Simulation summary

As measured, unstrained AlSb (zincblende, F-43m) has a smallest direct gap of 2.3 eV (295 K, critical point E0, electroreflectance).
Q: What does EV93 give for AlSb (F-43m) (+0.75% shear strain between [110] and [001])?
A: The calculated lowest direct bandgap is 1.836 eV.

Q: What does HSE06 give for Ir7Ga (Fm-3m)?
A: The mean density of states in a window of roughly ±0.2 eV centred on EF is 0.502 states/eV per atom.